DFT results

r²SCAN-L predicts that ordered NbW0.5Mo4.5 (space group Immm) has a D(E) averaged from about 0.4 eV below to about 0.4 eV above EF of 0.566 states/eV per atom.
SOGGA predicts that VTaCN (space group P31m) has a D(E) averaged from about 0.4 eV below to about 0.4 eV above EF of 0.448 states/eV per atom.